First-principles data

With DFT (r2SCAN), we obtain for monoclinic Al2 Ge1 S4 in C2/m a Pugh's ductility index (B/G) of 1.72, a longitudinal elastic wave velocity (v_l) of 6.24 km s⁻¹, a S-wave velocity V_S of 3.57 km s⁻¹, a Debye sound velocity v_D of 3.97 km s⁻¹, a θ_D of 441 K and an amorphous limit of the lattice thermal conductivity of 1.0 W/m-K.